Computed values

m-HfO2 by an optimally tuned hybrid (PBE-based, with a spin-orbit correction) -> calculated excess of the least direct gap over the band gap, by the optimally tuned hybrid 0.08 eV
SnS2 (R-3m) by an optimally tuned hybrid (PBE-based, with a spin-orbit correction) -> calculated excess of the least direct gap over the band gap, by the optimally tuned hybrid 0.25 eV